DFT results

r2SCAN predicts that B2 HfRu (Pm-3m, no. 221) has a magnetic moment of 0.0 μB per atom.

r2SCAN predicts that Ca₆Sc₁₅Th₂HfO₃₂ (Pm, no. 6) has a magnetic moment of 0.0 μB per atom.

r2SCAN+rVV10 gives NaTlSr3O4 (R-3m) a calculated density of 5.89 g/cm³, an energy above the convex hull of competing phases of 21 meV/atom and an atomization energy per atom of 4.67 eV per atom.

r2SCAN predicts that PbHfO₃ (Pnma, no. 62) has a compression modulus of 170 GPa. Experimentally, PbHfO3 (orthorhombic perovskite, Pbam) has a bulk modulus of 142 GPa.

r2SCAN+U with 1 eV on Fe predicts that LiLa₂FeO₆ (R-3, no. 148) (element: O, u: Fe 1) has an E_f(V_O) at the surface of 1.34 eV.

r2SCAN+rVV10 gives Al₂SbAs (P-4m2, no. 115) a volume of 26 Å3/atom.

r2SCAN predicts that Si₃₀BC₂₈N (P3, no. 143) has a G of 199 GPa and a modulus of elasticity of 461 GPa.

r2SCAN gives Li₄TlBiO₆ (C2, no. 5) a compression modulus of 91 GPa.

r2SCAN+rVV10 gives a (2 0 1)-oriented pyrite-type IrTe₂ surface an E_surf of 0.7 J/m2.

r2SCAN gives the (11-20) surface of BaZrGe3O9 (P-6c2) an ionization potential of 7.0 eV.

r2SCAN predicts that Ti₄Co₇Si₄ (Fd-3m, no. 227) has a magnetic moment of 0.3 μB per atom.

r2SCAN gives CuSbF₆ (R-3, no. 148) a compression modulus of 10 GPa.